compound  space group  system  method  result
Sr2ErMoO6  P21/c  -  r²SCAN  energy of formation -3.1 eV/atom
molybdenite (molybdenum(IV) sulfide)  P63/mmc  Li-for-Mo substitution  the study of a defect in HSE06 (in r²SCAN+rVV10's lattice)  defect's acceptor level by HSE06, above the valence-band top 0.25 eV; defect's deepest level by HSE06, from the nearer band edge 0.44 eV